DFT results

At the r2SCAN+rVV10 level, AlCl3 adsorbed on bare InP(110) (coverage 0.68 per nm², intact) shows a shortest Cl(adsorbate)-In(surface) bond length of 2.75 Å, a shortest Al(adsorbate)-P(surface) bond length of 2.36 Å and a largest change in Al-Cl bond length on adsorption of 0.130 Å.
At the r2SCAN+rVV10 level, HCl adsorbed on the clean In₀.₅Ga₀.₅As(110) surface (coverage 0.69 per nm², intact) (remark: the alloy is an ordered stand-in; at best metastable, as a reacted form is lower in r2SCAN+rVV10) shows a shortest Cl(adsorbate)-In(surface) bond length of 2.88 Å and a largest change in Cl-H bond length on adsorption of 0.087 Å.
At the r2SCAN+rVV10 level, SiCl4 adsorbed on fluorinated bixbyite In2O3(111), with 3.4 bridging F per nm² (coverage 0.56 per nm², intact) (remark: at best metastable, as a reacted form is lower in r2SCAN+rVV10; a bond of the surface opens) shows a shortest Cl(adsorbate)-In(surface) bond length of 2.75 Å, a shortest Si(adsorbate)-F(surface) bond length of 1.64 Å and a largest change in Si-Cl bond length on adsorption of 0.335 Å.
According to r2SCAN+rVV10, clean amorphous InGaZnO₄ with adsorbed ZnCl₂ (coverage 0.86 per nm², intact) (remark: one small patch, and a learned potential made the glass) has a shortest Cl(adsorbate)-In(surface) bond length of 2.61 Å, a shortest Cl(adsorbate)-Zn(surface) bond length of 2.33 Å, a shortest Zn(adsorbate)-O(surface) bond length of 1.91 Å and a largest change in Zn-Cl bond length on adsorption of 0.330 Å.